Crystal, Space group, System, Method, Remark, Result
"the aqueous cleavage of the Si-O bond of Si-OH at a corner of the cube Si8O12, whose other corners bear H (a cluster model of SiO2) by HF2⁻", -, "3 further explicit waters, etchant at 1 mol/L, associative path", ωB97M-V/C-PCM//B3LYP-D4, this method missed its lab check; the change with temperature is unreliable, "log10 of the Eyring rate per bond in s⁻¹ (80 °C, 1 mol/L of etchant) 2.4"
alpha-quartz SiO2, P3221, "N on O's site next to P on Si's site, charge +1, spin 1/2, about C1 symmetry, nucleus: O with 1 P at 1.53 Å and 1 Si at 1.67 Å, 2.52 Å from the atom with the most spin", r2SCAN on HSE06 geometries, in a test radical the isotropic part was over 25% off the all-electron value, isotropic ¹⁷O hyperfine coupling a -18.1 MHz; axial ¹⁷O hyperfine coupling b (A∥ = a + 2b) -8.81 MHz
short-circuited TiN(111)/Hf₀.₅Zr₀.₅O₂(001)/TiN(111) capacitor with a polar Pca2_1 film and Ti-terminated electrodes, -, "8 cation planes thick, ordered alloy, rock-salt TiN strained to fit the film, abrupt single-domain model, polarization counted from cubic fluorite, with 1 O added for each outermost cation at its top interface, polarized away from the top interface, at the interface that the polarization points toward", r2SCAN+rVV10, not checked against measurements; the film became distorted at an interface; the film reconstructed here, distance from the film's outermost cations to the electrode's first plane 2.64 Å; buckling of the electrode's first plane 0.19 Å; Bader charge of the nearer half of the electrode 5.91 e/nm²; mean Bader charge of the film's outermost O -1.41 e; greatest height of the film's O beyond its outermost cations 1.56 Å
clean copper (111) surface, -, "reaction Hf(NMe2)4 → Hf(NMe2)3* + NMe2* (Hf(NMe2)4 = tetrakis(dimethylamido)hafnium) at a full inhibitor layer of pyrrole (bound by pyrrole → C4H4N* + ½ H2; 4.0 per nm²), in-plane cell area 1.48 nm², pressure of the gas 10 Pa", transition-state theory on rev-vdW-DF2//r2SCAN+rVV10, "not checked against measurements; the inhibitors move aside, over an unknown barrier; the product can fall back, so it assumes a further step that takes 1 s; with estimated vibrations", "log10 of the net rate per site in s⁻¹, ignoring competing reactions (150 °C) -12.0; log10 of the net rate per site in s⁻¹, ignoring competing reactions (250 °C) -13.2; log10 of the net rate per site in s⁻¹, ignoring competing reactions (350 °C) -14.0"
a-InGaZnO₄ at a low density of 5.53 g/cm³, -, "In atom (bonded to 5 O; 3.46 Å from the defect) at interstitial H (charge -1; as H on metal; nearest metals In at 1.8 Å, In at 2.1 Å, Zn at 2.9 Å, In at 3.4 Å and In at 3.5 Å)", LAK on r2SCAN geometries, "such values missed their lab check, which had only other elements; a learned potential made the glass; usually not the lowest form at this charge", quadrupole coupling C_Q of ¹¹⁵In -129 MHz
MoO(CH₂CHCH₂) adsorbed on the Mo(110) surface, -, -, rev-vdW-DF2, -, shortest bond from adsorbate Mo to surface Mo 2.45 Å; shortest bond from adsorbate C to surface Mo 2.32 Å; shortest bond from adsorbate H to surface Mo 2.09 Å; shortest bond from adsorbate O to surface Mo 2.09 Å; longest Mo-C bond length within the adsorbate 2.40 Å; longest C-C bond length within the adsorbate 1.50 Å
first transition state in the aqueous cleavage of the Ga-O bond of Ga(OH)2(H2O)-OGa(OH)2(H2O) (a cluster model of Ga2O3) by two HF, -, "3 further explicit waters, etchant at 1 mol/L, its parts already together, a path on which the metal first binds the new group; at this point: Ga-F forms", B3LYP-D4/C-PCM, -, Ga-O distance (bond to the leaving group) 1.876 Å; magnitude of the imaginary frequency 97 cm-1; Ga-F distance (forming bond) 2.680 Å; angle between the forming bond and the bond to the leaving group 167 degrees
an adatom of O on free-standing monolayer WSi2N4, -, -, DFT-HSE06, an unsure charge correction; such values missed their lab check, transition level above valence band (-1/-2) 1.59 eV; transition level below conduction band (-1/-2) 1.05 eV; transition level relative to the vacuum level (-1/-2) -3.89 eV
tailed-C7 adsorbed on Ru(0001), -, tailed-C7: a ring of six bare carbon atoms with a seventh on it, rev-vdW-DF2, -, net Bader charge on the adsorbate -1.74 e; work function change on adsorption (one adsorbate per 1.02 nm²) 0.04 eV; highest harmonic wavenumber of the adsorbate 1253 cm-1
amorphous In-Ga-Zn-O (In:Ga:Zn = 10:1:1), -, "In atom (bonded to 6 O; 3.53 Å from the defect) at an O vacancy (charge +2; the missing O was bonded to 3 In; nearest metals In at 1.9 Å, In at 2.2 Å, In at 2.6 Å, In at 3.5 Å and In at 3.7 Å)", HSE06 on r2SCAN geometries, "such values missed their lab check, which had only other elements; a learned potential made the glass; the structure isn't a minimum in HSE06; includes a lasting rearrangement of the glass", quadrupole coupling C_Q of ¹¹⁵In -217 MHz
electron-attachment-induced dissociation of gaseous BS into S⁻ and a neutral boron atom, -, -, B2GP-PLYP-D3(BJ)//ωB97X-D3(BJ), not checked against measurements, thermochemical threshold energy at 0 K 3.73 eV
solid Al2(C5H10N)2H4 (C5H10N has SMILES C1CC[N-]CC1), -, 2 formula units per primitive cell of the P21/c molecular crystal, rev-vdW-DF2, "this method missed its lab check on differences between like compounds; melting and decomposition are ignored; this method overstates metal-organics' vapor pressures, on average over tenfold; a very soft mode may overstate the entropy and pressure; this functional's sublimation energies depend on the pseudopotentials", log10 of the vapor pressure in Pa (25 °C) -2.2; log10 of the vapor pressure in Pa (75 °C) 0.4; log10 of the vapor pressure in Pa (125 °C) 2.4; log10 of the vapor pressure in Pa (175 °C) 3.9; sublimation temperature at a vapor pressure of 1 Torr 391 K
the aqueous equilibrium [In(C2H3N3)(H2O)5]³⁺ ⇌ [In(C2H3N3)(OH)(H2O)4]²⁺ + H⁺, -, "ligand, in any protonation state: 1,2,4-triazole", PBE0-D3(BJ)/SMD//B3LYP-D4 with no outer waters and a literature proton hydration energy, the same calculation in ωB97M-V/SMD missed its lab check; the method's mean absolute error on like measurements is 4.1 log units, pKa at 25 °C 0.7
perovskite SrTiO3 with 1 Hf for Ti in 4 formula units, -, "(111) film at -2% biaxial strain, space group P1, pseudocubic axes a ≤ b ≤ c", r2SCAN+rVV10, not checked against measurements; for one orientation of the dopants; omits the quantum motion that keeps real SrTiO3 non-polar; includes local shifts around the defects, mean polar displacement of Ti along a 0.010 Å; mean polar displacement of Ti along b 0.003 Å; mean polar displacement of Ti along c 0.055 Å
diamond-cubic germanium, "Fd3̄m, cubic", "point defect Cd(Ge), charge -2, defect conc. 1E20 cm-3, w/o free-carrier scattering", PBEsol (partly with r2SCAN force constants) + T-matrix and Boltzmann transport, the same calculation in r2SCAN missed its lab check on dopants that give free carriers; the host's gap nearly or wholly closes in this functional; sensitive to a small gap between the defect's levels, mean phonon-defect scattering rate from the mass change alone (0.5 THz) 0.0044 ns⁻¹; mean phonon-defect scattering rate from the mass change alone (1 THz) 0.092 ns⁻¹; mean phonon-defect scattering rate from the mass change alone (1.5 THz) 1.1 ns⁻¹; mean phonon-defect scattering rate from the mass change alone (2 THz) 8.5 ns⁻¹; mean phonon-defect scattering rate from the mass change alone (3 THz) 6.0 ns⁻¹; mean phonon-defect scattering rate from the mass change alone (4 THz) 2.2 ns⁻¹
originally adsorbate-free (111) facet of bixbyite In₂O₃ after an uptake of 3.4 HCl per nm², -, "removal of one surface atom as InCl3(g), cell area 1.78 nm²", HSE06//r2SCAN+rVV10, not checked against measurements; an upper bound, "removal energy (at the easiest site found, with any ligands taken from the surface) 2.71 eV"
w-GaN:B with B at 4.17% of cation sites, -, "(0001) film, biaxial strain ε = -3%, one Ga₄₆B₂N₄₈ quasirandom cell, no domain walls", r2SCAN+rVV10, not checked against measurements, elastic constant C11 429 GPa; elastic constant C12 186 GPa; elastic constant C13 115 GPa; elastic constant C33 481 GPa; elastic constant C44 94 GPa
wurtzite aluminium nitride, -, "point defect C(Al), charge -2, spin 1/2, about Cs symmetry, nucleus: Al with 4 N at 1.86 to 1.90 Å, 2.95 Å from the atom with the most spin, mean of 2 alike", DD-PBE0 on HSE06 geometries, this charge is never the stable one, quadrupole coupling eQVzz/h of ²⁷Al -2.26 MHz; net spin on the atom (in its Voronoi cell) 0.011 electrons
formation of the CF₃⁺/Cl⁻ ion pair in electron collisions with free CF₃Cl molecules, -, -, r2SCAN-D4//ωB97X-D3(BJ), not checked against measurements, thermochemical threshold energy at 0 K 9.13 eV
surface reaction CHCHCHCHCH* + O* ⟶ CHCHCCHCH* + OH* on the Ni(111) slab, -, -, harmonic transition-state theory on r2SCAN+rVV10//rev-vdW-DF2, the same calculation in rev-vdW-DF2 missed its lab check on barriers, "log10 of the forward rate constant in s⁻¹ (200 °C, per site at unit coverages) 3.6; log10 of the forward rate constant in s⁻¹ (300 °C, per site at unit coverages) 5.3; log10 of the forward rate constant in s⁻¹ (400 °C, per site at unit coverages) 6.5; log10 of the backward rate constant in s⁻¹ (300 °C, per site at unit coverages) 2.6"
otherwise H-covered GaN(0001)-(2×2) N-adatom surface, -, "reaction NH2* + H* → NH3(g) (recombinative desorption) at an adatom and the nearest rest atom (N-H and Ga-NH2), surface supercell of 1.05 nm²", HSE06-D3(BJ)//r2SCAN+rVV10, r2SCAN+rVV10 missed its lab check on barriers, "activation barrier 1.92 eV; reverse barrier (from the adsorbed products) 0.24 eV; overall barrier (largest rise from any state to a later one, desorption included) 3.23 eV"
titanium monosilicide, "Pnma, orthorhombic", "migration of the fluorine interstitial, at the highest-energy saddle point for 3D diffusion, F coordinated by 1 Si and 2 Ti", DFT-r2SCAN, "rough, from a coarse k-mesh", relaxation volume 14.5 Å³
amorphous Ga2O3, -, "O atom (bonded to 3 Ga; 3.19 Å from the defect) at interstitial H (charge -1; as a hydroxyl; nearest metals Ga at 2.4 Å, Ga at 2.7 Å, Ga at 3.6 Å, Ga at 3.7 Å and Ga at 3.7 Å)", HSE06 on r2SCAN geometries, "such values missed their lab check; a learned potential made the glass; metals trap two of the electrons, and in HSE06 such forms are almost never as stable as charge +1", quadrupole coupling C_Q of ¹⁷O 5.37 MHz
amorphous In-Ga-Zn-O (In:Ga:Zn = 1:1:4), -, "O atom (bonded to 1 In, 1 Ga and 2 Zn; 2.67 Å from the defect) at interstitial H (charge +1; as a hydroxyl; nearest metals Zn at 2.4 Å, Ga at 2.5 Å, Zn at 2.7 Å, Zn at 2.7 Å and Zn at 2.7 Å)", DFT-r2SCAN, such values missed their lab check; a learned potential made the glass; includes a lasting rearrangement of the glass, quadrupole coupling C_Q of ¹⁷O 3.49 MHz; field-gradient asymmetry η 0.07